- TiNi2 (Fd-3m), -1.6% uniaxial strain along [001]: PBEsol+DMFT largest paramagnetic-state d-shell local moment at long times 0.271 μB, largest instantaneous d-shell magnetic moment 1.654 μB, mass enhancement factor 1.345
- Li3LaBi2 (P-3m1): HSE computed minimum direct band gap 1.062 eV